{"compound": "Nb_6/TiO₂(110) (rutile, clean surface)", "system": "most stable of the structures adsorbed flat", "method": "r2SCAN+rVV10", "remark": "depends on the slab's thickness", "shortest Nb-Nb internuclear distance in the cluster [angstrom]": 2.46, "shortest distance to a surface O atom [angstrom]": 2.03, "total Bader charge of the cluster [e]": 4.51, "net Hirshfeld spin moment of the cluster [μB]": 2.6, "E_adh (vs. isolated cluster at its as-adsorbed geometry, positive if bound) [eV]": 18.44}
{"compound": "Nb_6 cluster on 1L-MoSe₂", "system": "most stable of the structures adsorbed flat", "method": "r2SCAN+rVV10", "shortest Nb-Nb internuclear distance in the cluster [angstrom]": 2.22, "shortest distance to a surface Se atom [angstrom]": 2.57, "total Bader charge of the cluster [e]": 1.67, "net Hirshfeld spin moment of the cluster [μB]": 0.1, "E_adh (vs. isolated cluster at its as-adsorbed geometry, positive if bound) [eV]": 5.19}